DFT results

4H-SiC (space group P6_3mc, no. 186), Co on the Si site, 4H polytype, charge -1, spin 2, on the hexagonal site of Si, about Cs symmetry, nucleus: C with 4 Si at 1.88 to 1.89 Å, 4.75 Å from the atom with the most spin, mean of 3 alike by HSE06 hybrid DFT (remark: the ground state is unsure) -> principal ¹³C hyperfine value (smallest in size) 2.29 MHz, principal ¹³C hyperfine value (middle in size) 2.33 MHz, principal ¹³C hyperfine value (largest in size) 4.06 MHz, core-polarization part of the isotropic ¹³C hyperfine coupling -0.42 MHz
C (space group Fd-3m), N on C's site next to interstitial H, charge +1, spin 1/2, about C3v symmetry, nucleus: C with 1 H at 1.20 Å and 3 C at 1.48 Å, with the most spin by HSE06 hybrid DFT -> principal ¹³C hyperfine value (smallest in size) 14.8 MHz, principal ¹³C hyperfine value (middle in size) 14.8 MHz, principal ¹³C hyperfine value (largest in size) 210 MHz, core-polarization part of the isotropic ¹³C hyperfine coupling -76.8 MHz